{"formula": "ordered In₀.₇₅Ga₀.₂₅Se₀.₅S₀.₅", "sg": "P3m1", "case": "-2% isotropic strain within the (0001) plane", "xc": "PBE+D3(BJ)", "electron effective mass m* [m₀]": 0.13}
{"formula": "Ba2ZrPbO6", "sg": "P4/mmm", "case": "+1% biaxial strain in the (110) plane, other dimensions held", "xc": "DFT-PBEsol", "electron effective mass m* [m₀]": 0.28}
{"formula": "YSc2In2N5", "sg": "Imm2", "xc": "DFT-PBE", "electron effective mass m* [m₀]": 0.28}
{"formula": "high quartz (SiO₂)", "case": "[1-100] axis strained by +1.5%, remaining dimensions unchanged", "xc": "DFT-r2SCAN", "electron effective mass m* [m₀]": 0.52, "measured": "SiO2 (amorphous): electron mass 0.5 m_e (film, tunnelling effective mass, thermally grown thin oxide, Fowler-Nordheim tunnelling)"}
{"formula": "Lu₈O₈STe₃", "sg": "P4/mmm", "xc": "mBJ", "electron effective mass m* [m₀]": 1.09}
{"formula": "strontium hafnium lead oxide (Sr₂HfPbO₆)", "sg": "P4/m", "xc": "LAK", "electron effective mass m* [m₀]": 0.35}
{"formula": "Zr₃SiO₈", "sg": "Pmm2", "xc": "DFT-PBEsol", "electron effective mass m* [m₀]": 0.56}
{"formula": "ordered Ga₀.₂Al₀.₈P", "sg": "R3m", "case": "+1% isotropic strain within the (0001) plane", "xc": "DFT-PBEsol", "electron effective mass m* [m₀]": 0.33}
{"formula": "h-BN", "sg": "P6₃/mmc", "xc": "DFT (LDA)", "electron effective mass m* [m₀]": 0.48}
{"formula": "GeBiSbS₄", "sg": "Cm", "xc": "optB88-vdW", "electron effective mass m* [m₀]": 0.39}
{"formula": "Li₅PS₄Cl₂", "sg": "Amm2", "case": "-0.5% isotropic strain within the (001) plane", "xc": "GLLB-SC", "electron effective mass m* [m₀]": 1.20}
{"formula": "barium hafnium titanium oxide (Ba₃HfTi₂O₉)", "sg": "P4/mmm", "case": "at 3 gigapascals", "xc": "DFT-PBE", "electron effective mass m* [m₀]": 0.63}